Simulation summary

Calculations on the recoil ejection of SiCl(OH) from the surface of reconstructed OH-terminated amorphous SiO₂ after addition of HCl at 1.4 per nm² (kick along the outward normal to the group SiCl(OH) as a whole, which has 2 Si-O bonds to the surface and whose Si lies 2.65 Å below the highest atom, 1.45 nm² cell at 0 K, one trajectory after a recoil of 17.84 eV, the departing fragment being the kicked atoms with any ligands that hung on them, less any that have broken away) with r2SCAN molecular dynamics (remark: may be off, as the trajectory didn't conserve energy well; a learned potential made the glass) yield a normal kinetic energy of the departing fragment at 8.22 fs of 15.18 eV, a normal kinetic energy of the departing fragment at 16.79 fs of 10.88 eV, a normal kinetic energy of the departing fragment at 28.77 fs of 6.07 eV, a normal kinetic energy of the departing fragment at 43.65 fs of 3.47 eV, a normal kinetic energy of the departing fragment at 64.61 fs of 1.50 eV and a normal kinetic energy of the departing fragment at 108.78 fs of 0.09 eV.

With r2SCAN+rVV10, we obtain for an MFM capacitor at V = 0 (film: Pca21 Hf₀.₅Zr₀.₅O₂ (001), both electrodes: Mo (110)) (8 cation planes thick, ordered alloy, bcc Mo strained to fit the film, single domain, polarization counted from cubic fluorite, with Ge in place of all the outermost cations at its top interface, polarized toward the top interface, planes counted from the interface that the polarization points away from) (remark: not checked against measurements; an interface reacted) a plane-resolved DOS at E = E_F in cation plane no. 7 of 0.016 per eV per cation and a plane-resolved DOS at E = E_F in cation plane no. 8 of 0.080 per eV per cation.